First-principles data

The etch step (*Si)SiH2F + H2O(g) → *SiH + SiH2F(OH)(g) (H2O breaking the last Si-Si back bond) on Si(111) surface with each topmost Si atom bonded to one H atom (simulation cell of 1.15 nm²) was studied in transition-state theory on rev-vdW-DF2//r²SCAN+rVV10 (remark: r2SCAN+rVV10 missed its lab check on barriers), where its log10 of the reaction rate per free site in s⁻¹ from the gas phase at 1 Torr and 25 °C equals -13.7, its log10 of the reaction rate per free site in s⁻¹ from the gas phase at 1 Torr and 250 °C equals -6.9, its log10 of the reaction rate per free site in s⁻¹ from the gas phase at 1 Torr and 600 °C equals -3.2, its log base 10 of the per-second reaction rate constant of the adsorbed species at 25 °C equals -7.1 and its log base 10 of the per-second reaction rate constant of the adsorbed species at 250 °C equals 0.5.

Within transition-state theory on HSE06-D3(BJ)//r²SCAN+rVV10 with a ωB97M-V cluster correction, the etch step (*O)2Si(OH)2 + HCOOH(g) → (*O)Si(OCHO)(OH)2 + *OH (HCOOH breaking the Si-O back bond; once the site has reacted with 1 H2O) on a-SiO2 (4.1 OH/nm²) (Si site, reactant r(Si-O) = 1.61, 1.63, 1.63, 1.63 Å, rupture of the 1.63 Å bond, A_cell = 1.45 nm²) (remark: r2SCAN+rVV10 missed its lab check on barriers; one patch of a glass that a learned potential made; one site of one small amorphous model; the surface is metastable, as it has a lower form) is found to have a log10 of the reaction rate per free site in s⁻¹ from the gas phase at 1 Torr and 250 °C of -5.7, a log10 of the reaction rate per free site in s⁻¹ from the gas phase at 1 Torr and 600 °C of -3.0, a log base 10 of the per-second reaction rate constant of the adsorbed species at 25 °C of -11.8, a log base 10 of the per-second reaction rate constant of the adsorbed species at 250 °C of -1.5 and a log base 10 of the per-second reaction rate constant of the adsorbed species at 600 °C of 4.0.

The reaction GeH4(g) → GeH3* + H* (dissociative adsorption; GeH3 goes to the Ge atom and H to the Si atom) at the two atoms of one dimer (bare Si and bare Ge) on clean Si(001)-(2×1) (A = 2.36 nm² per surface cell) was studied in transition-state theory on r²SCAN+rVV10 (remark: this method missed its lab check on barriers), where its log10 of the reaction rate per free site in s⁻¹ from the gas at 1 Torr and 400 °C equals 3.1, its log10 of the reaction rate per free site in s⁻¹ from the gas at 1 Torr and 600 °C equals 3.2, its log10 of the reaction rate per free site in s⁻¹ from the gas at 1 Torr and 800 °C equals 3.2, its log10 of the reaction rate per free site in s⁻¹ from the gas at 1 Torr and 1000 °C equals 3.3, its log10[k(400 °C)/s⁻¹], starting from the adsorbed state equals 9.4 and its log10[k(600 °C)/s⁻¹], starting from the adsorbed state equals 10.1.

Within transition-state theory on HSE06-D3(BJ)//r²SCAN+rVV10, the etch step (*Ge)GeF3 + HCl(g) → *GeH + GeClF3(g) (HCl breaking the last Ge-Ge back bond; once the site has reacted with 2 HF) on Ge(100)-(2×1), with one H on each dimer atom (1.28 nm² cell) (remark: r2SCAN+rVV10 missed its lab check on barriers; other bonds change too) is found to have a log10 of the reaction rate per free site in s⁻¹ from the gas phase at 1 Torr and 25 °C of -23.0, a log10 of the reaction rate per free site in s⁻¹ from the gas phase at 1 Torr and 250 °C of -12.0, a log10 of the reaction rate per free site in s⁻¹ from the gas phase at 1 Torr and 600 °C of -6.0, a log base 10 of the per-second reaction rate constant of the adsorbed species at 25 °C of -18.2, a log base 10 of the per-second reaction rate constant of the adsorbed species at 250 °C of -5.3 and a log base 10 of the per-second reaction rate constant of the adsorbed species at 600 °C of 1.5.

The reaction SiCl4(g) → SiCl3* + Cl* (dissociative adsorption; SiCl3 goes to the C atom and Cl to the Si atom) at an atom of a step's edge and a top atom bonded to it (bare Si and bare C) on 4H-SiC(000-1) with bilayer-height steps and H termination away from the reaction site (A = 2.62 nm² per surface cell) was studied in transition-state theory on RPBE//r²SCAN+rVV10 (remark: r2SCAN+rVV10 missed its lab check on barriers), where its log10 of the reaction rate per free site in s⁻¹ from the gas at 1 Torr and 1100 °C equals -1.0, its log10 of the reaction rate per free site in s⁻¹ from the gas at 1 Torr and 1350 °C equals -0.5 and its log10 of the reaction rate per free site in s⁻¹ from the gas at 1 Torr and 1600 °C equals -0.1.

The reaction In(CH3)3(g) → In(CH3)2* + CH3* (dissociative adsorption) at the two atoms of one dimer (bare As and bare As) on clean GaAs(001)-β2(2×4) (the dimer is a top one, 2.55 nm² cell) was studied in transition-state theory on RPBE//r²SCAN+rVV10 (remark: r2SCAN+rVV10 missed its lab check on barriers), where its log10 of the reaction rate per free site in s⁻¹ from the gas at 1 Torr and 400 °C equals -10.6, its log10 of the reaction rate per free site in s⁻¹ from the gas at 1 Torr and 550 °C equals -8.5 and its log10 of the reaction rate per free site in s⁻¹ from the gas at 1 Torr and 700 °C equals -7.0.

The etch step (*N)2(*NH)SiF + H2O(g) → (*N)2SiF(OH)···*NH2 (H2O adding across the Si-N back bond (to *NH)) on β-Si3N4(0001) with 6.0 OH and 6.0 NH per nm² (1.50 nm² cell) was studied in transition-state theory on RPBE//r²SCAN+rVV10 (remark: r2SCAN+rVV10 missed its lab check on barriers; the surface is metastable, as it has a lower form), where its log10 of the reaction rate per free site in s⁻¹ from the gas phase at 1 Torr and 25 °C equals -31.0, its log10 of the reaction rate per free site in s⁻¹ from the gas phase at 1 Torr and 250 °C equals -16.9, its log10 of the reaction rate per free site in s⁻¹ from the gas phase at 1 Torr and 600 °C equals -9.3 and its log base 10 of the per-second reaction rate constant of the adsorbed species at 25 °C equals -22.4.